DFT results

formula, symmetry, method, wavenumber of the lowest-lying optical phonon at the Brillouin zone centre (negative if imaginary) [1/cm]
SrTaH7, P21/m, PET-MAD-S 1.6 (machine-learned potential), -413.4
CrOs₃, No. 59, r2SCAN meta-GGA, 116.5